Computed values

Q: What does DFT (r2SCAN) give for ScBiO4 [Cmmm]?
A: The length of lattice vector a is 6.735 angstrom, the unit-cell edge length b is 6.992 angstrom, the unit-cell parameter c is 3.282 angstrom, the calculated density is 6.831 g cm⁻³ and the nearest-neighbor distance averaged over all atoms is 2.090 angstrom.

Q: What does DFT (r2SCAN) give for MgZn2Te3 [C2221]?
A: The min. optical phonon freq. at Γ (imag. as negative) is 52.04 cm⁻¹, the direction-averaged lattice contribution to the thermal conductivity at room temperature is 11.57 W/m-K and the Tr(κ_L)/3 at room temperature with zero isotopic mass variance is 11.91 W/m-K.

Task: estimate the MACE-MPA-0 (machine-learned potential) result for TiRuNiAl [P4mm].
Answer: cell volume per atom 13.5 Å^3/atom

Task: estimate the HSE12 result for η-Ti3N2 [R-3m] (at 10 GPa).
Answer: min. optical phonon freq. at Γ (imag. as negative) 180.9 cm⁻¹

Task: estimate the hybrid DFT (HSE06) result for YScInGa [F-43m].
Answer: DOS within ~0.2 eV of E_F 0.415 states/eV per atom and mean Fermi speed 4.641 10⁵ m/s

Task: estimate the AM05 result for B20 PtAl [P213] (+2.4% uniaxial strain along [111]).
Answer: cell volume per atom 14.5 Å^3/atom

Task: estimate the DFT-LDA result for ordered Ta0.5Nb0.5W2Mo [P-4m2] (remark: doubtful: it includes the strain energy of another functional's geometry).
Answer: formation energy -0.08 eV atom⁻¹

Q: What does DFT (PBEsol) give for AuMnSb [P4/nmm] (remark: not the ground state)?
A: The formation energy is 0.30 eV atom⁻¹.

Task: estimate the hybrid DFT (HSE06) result for Y3ScCu4 [P4/mmm].
Answer: formation energy -0.25 eV atom⁻¹

Q: What does BEEF-vdW give for TiMo3S6Te2 [P3m1] (at the lattice parameters of ZrMo3S6Te2)?
A: The DOS within ~0.4 eV of E_F is 0.267 states/eV per atom and the maximum spin magnetic moment on a single atom is 0.083 Bohr magnetons.

Q: What does DFT (r2SCAN) give for ScMnNi4 [F-43m]?
A: The calculated band gap is 0.00 eV.

Task: estimate the GLLB-SC result for ordered In0.75Al0.25As [Pmm2].
Answer: calculated band gap 0.66 eV

Q: What does DFT (PBEsol) give for In5Ga2As3Sb4 [R3m]?
A: The bulk modulus K is 49 GPa.

Q: What does DFT (r2SCAN) give for W2ZnO4 [Fd-3m] (-0.75% biaxial strain in the (111) plane)?
A: The min. optical phonon freq. at Γ (imag. as negative) is -400.9 cm⁻¹.

Task: estimate the SevenNet-l3i5+D3(BJ) (machine-learned potential) result for ScAuO [P4/nmm] (remark: doubtful: it relaxed to a cell whose proportions differ from the given one's by over 8%).
Answer: formation energy -2.14 eV atom⁻¹

Q: What does r²SCAN+D3(BJ) give for BaIn2O4 [P21/m]?
A: The directional harmonic mean hole mass ⟨1/m_h*⟩⁻¹ is 1.477 m₀.